First-principles data

crystal	symmetry	case	theory	result
1T-NbS2	P-3m1	Cu substituting for Nb, 1 in 9	HSE06+D3(BJ)	substitution energy 3.81 eV
NiSiO3	C2/c	(001) surface, 4.9 Å film	hybrid DFT (HSE06)	magnetic moment 0.40 μB/atom
tetragonal AgAuBaMg2	I4mm	-	PET-OMAD-S (machine-learned potential)	lowest optical phonon at the zone centre (negative if imaginary) 69.56 cm⁻¹
monoclinic AlGa2Mg2S6Se2V	Cm	-	MVS	largest spin moment on one atom 1.760 μB; median energy of the optical transitions 6.659 eV